Calculated properties

crystal & case & functional & remark & ⁶⁹Ga isotropic hyperfine coupling constant [MHz] & principal hyperfine parameter A$_{ii}$(⁶⁹Ga), smallest by absolute value [MHz] & gallium-69 principal hyperfine parameter A of intermediate magnitude [MHz] & principal ⁶⁹Ga HFCC (largest in magnitude) [MHz] \\
\hline
amorphous oxide of Ga and Zn in the atomic ratio 5:1 & Ga atom (neighbours O at 1.79, 1.83, 1.89 and 1.89 Å; nearest metal Ga at 3.00 Å; 4.53 Å from the defect) at an O vacancy with one H 2.2 Å away (charge 0; as H on metal; the missing O was bonded to 2 Ga and 1 Zn; the metals nearest to the vacant site are Ga at 1.8 Å, Ga at 2.0 Å, Zn at 2.4 Å, Ga at 3.1 Å and Ga at 3.1 Å) & DFT-r2SCAN & not checked against measurements; a learned potential made the glass; this method's Ga and In couplings were 30 to 70% too small in two measured radicals; the isotropic part lacks core polarization; this form is never the stable one in HSE06 & 57.8 & 54.0 & 54.8 & 64.7 \\
amorphous In-Ga-Zn oxide (In:Ga:Zn = 1:4:1) & Ga atom (neighbours O at 1.78, 1.93 and 2.11 Å; nearest metal Ga at 2.99 Å; 2.85 Å from the defect) with the most spin in its sphere at an O vacancy holding one H (charge 0; as H on metal; the missing O was bonded to 1 In and 2 Ga; nearest metals Ga at 1.7 Å, In at 2.2 Å, Ga at 2.9 Å, Ga at 3.2 Å and Ga at 3.6 Å) & LAK on r2SCAN geometries & not checked against measurements; a learned potential made the glass; it may ionize in a larger cell; the isotropic part lacks core polarization; this form is never the stable one in HSE06 & 3311 & 3252 & 3257 & 3425 \\
a-Ga$_2$O$_3$ & Ga atom (neighbours O at 1.82, 1.86, 1.86 and 1.87 Å; nearest metal Ga at 3.11 Å; 4.95 Å from the defect) at an O vacancy with one H 2.1 Å away (charge 0; as H on metal; the missing O was bonded to 3 Ga; the metals nearest to the vacant site are Ga at 1.1 Å, Ga at 1.8 Å, Ga at 3.0 Å, Ga at 3.5 Å and Ga at 3.7 Å) & DFT-r2SCAN & not checked against measurements; a learned potential made the glass; this method's Ga and In couplings were 30 to 70% too small in two measured radicals; the isotropic part lacks core polarization; this form is never the stable one in HSE06 & 13.3 & 12.7 & 12.8 & 14.4 \\
low-density a-InGaZnO$_4$ model with ρ = 5.24 g·cm⁻³ & Ga atom (neighbours O at 1.80, 1.84, 1.85 and 1.86 Å; nearest metal In at 2.97 Å; 4.5 Å from the defect) at an O vacancy holding one H (charge 0; as H on metal; the missing O was bonded to 2 Ga and 1 Zn; nearest metals Zn at 1.6 Å, Ga at 1.9 Å, Ga at 2.7 Å, Zn at 2.8 Å and Zn at 3.6 Å) & HSE06 on r2SCAN geometries & not checked against measurements; a learned potential made the glass; this method's Ga and In couplings were 30 to 70% too small in two measured radicals; the isotropic part lacks core polarization; this form is never the stable one in HSE06 & 42.7 & 40.3 & 40.6 & 47.1 \\
In-Ga-Zn oxide (amorphous, 1:3:2 metal atomic ratio) & Ga atom (neighbours O at 1.86, 1.88, 1.88 and 1.94 Å; nearest metal Ga at 3.04 Å; 3.99 Å from the defect) at an O vacancy with one H 3.6 Å away (charge 0; as H on metal; the missing O was bonded to 1 Ga and 3 Zn; the metals nearest to the vacant site are Zn at 1.4 Å, Ga at 1.8 Å, Ga at 3.2 Å, Zn at 3.4 Å and Ga at 3.6 Å) & LAK on r2SCAN geometries & not checked against measurements; a learned potential made the glass; the isotropic part lacks core polarization; this form is never the stable one in HSE06 & 45.6 & 43.5 & 43.9 & 49.2 \\
amorphous oxide of Ga and Zn in the atomic ratio 1:1 & Ga atom (neighbours O at 1.86, 1.86 and 1.89 Å; H at 1.69 Å; nearest metal Zn at 2.82 Å; 1.69 Å from the defect) at an O vacancy holding one H (charge 0; as H on metal; the missing O was bonded to 1 Ga and 2 Zn; nearest metals Ga at 1.7 Å, Zn at 2.0 Å, Zn at 2.1 Å, Ga at 2.9 Å and Zn at 3.3 Å) & DFT-r2SCAN & not checked against measurements; a learned potential made the glass; it may ionize in a larger cell; this method's Ga and In couplings were 30 to 70% too small in two measured radicals; the isotropic part lacks core polarization; this form is never the stable one in HSE06 & 73.0 & 55.0 & 62.0 & 100 \\
amorphous Ga-Zn oxide (Ga:Zn = 2:1) & Ga atom (neighbours O at 1.86, 1.86 and 1.92 Å; nearest metal Zn at 2.69 Å; 3.05 Å from the defect) with the most spin in its sphere at an O vacancy holding one H (charge 0; as H on metal; the missing O was bonded to 3 Ga; nearest metals Ga at 2.2 Å, Ga at 2.3 Å, Ga at 2.4 Å, Ga at 2.7 Å and Zn at 3.0 Å) & LAK on r2SCAN geometries & not checked against measurements; a learned potential made the glass; the isotropic part lacks core polarization; this form is never the stable one in HSE06 & 3078 & 3001 & 3003 & 3229 \\
amorphous oxide of Ga and Zn in the atomic ratio 1:2 & Ga atom (neighbours O at 1.83, 1.84 and 1.90 Å; H at 1.65 Å; nearest metal Ga at 3.04 Å; 1.65 Å from the defect) at an O vacancy holding one H (charge 0; as H on metal; the missing O was bonded to 1 Ga and 3 Zn; nearest metals Zn at 1.7 Å, Zn at 2.0 Å, Zn at 2.1 Å, Ga at 2.2 Å and Zn at 3.3 Å) & HSE06 on r2SCAN geometries & not checked against measurements; a learned potential made the glass; this method's Ga and In couplings were 30 to 70% too small in two measured radicals; the isotropic part lacks core polarization; this form is never the stable one in HSE06 & 586 & 556 & 556 & 648 \\
In-Ga-Zn oxide (amorphous, 1:2:1 metal atomic ratio) & Ga atom (neighbours O at 1.88, 1.95, 1.99, 2.01 and 2.04 Å; nearest metal Ga at 2.96 Å; 1.82 Å from the defect) at an O vacancy (charge +1; the missing O was bonded to 3 Ga; nearest metals Ga at 1.8 Å, Ga at 1.9 Å, Ga at 2.2 Å, Zn at 2.8 Å and Ga at 3.5 Å) & HSE06 on r2SCAN geometries & not checked against measurements; a learned potential made the glass; this method's Ga and In couplings were 30 to 70% too small in two measured radicals; the isotropic part lacks core polarization; this form is never the stable one in HSE06 & 97.0 & 82.0 & 83.0 & 127 \\
In-Ga-Zn oxide (amorphous, 2:3:1 metal atomic ratio) & Ga atom (neighbours O at 1.81, 1.85 and 1.85 Å; nearest metal In at 2.97 Å; 1.63 Å from the defect) at an O vacancy with one H 2.3 Å away (charge 0; as H on metal; the missing O was bonded to 2 In and 1 Ga; the metals nearest to the vacant site are Ga at 1.6 Å, In at 1.9 Å, In at 3.3 Å, In at 3.4 Å and Ga at 3.6 Å) & DFT-r2SCAN & not checked against measurements; a learned potential made the glass; this method's Ga and In couplings were 30 to 70% too small in two measured radicals; the isotropic part lacks core polarization; this form is never the stable one in HSE06 & 950 & 892 & 898 & 1060 \\
amorphous oxide of Ga and Zn in the atomic ratio 1:5 & Ga atom (neighbours O at 1.80, 1.83 and 1.89 Å; H at 1.58 Å; nearest metal Zn at 2.82 Å; 1.58 Å from the defect) at an O vacancy holding one H (charge 0; as H on metal; the missing O was bonded to 2 Ga and 1 Zn; nearest metals Ga at 1.8 Å, Ga at 1.8 Å, Zn at 1.9 Å, Zn at 3.3 Å and Zn at 3.4 Å) & HSE06 on r2SCAN geometries & not checked against measurements; a learned potential made the glass; it may ionize in a larger cell; this method's Ga and In couplings were 30 to 70% too small in two measured radicals; the isotropic part lacks core polarization; this form is never the stable one in HSE06 & 18.4 & 9.1 & 13.0 & 33.1 \\
amorphous In-Ga oxide (In:Ga = 2:1) & Ga atom (neighbours O at 1.83, 1.84 and 1.88 Å; H at 1.60 Å; nearest metal Ga at 3.10 Å; 1.6 Å from the defect) at an O vacancy holding one H (charge 0; as H on metal; the missing O was bonded to 2 In and 2 Ga; nearest metals Ga at 1.9 Å, Ga at 2.1 Å, In at 2.2 Å, In at 2.6 Å and Ga at 3.4 Å) & HSE06 on r2SCAN geometries & not checked against measurements; a learned potential made the glass; the structure isn't a minimum in HSE06; it may ionize in a larger cell; this method's Ga and In couplings were 30 to 70% too small in two measured radicals; the isotropic part lacks core polarization; this form is never the stable one in HSE06 & 343 & 328 & 329 & 373 \\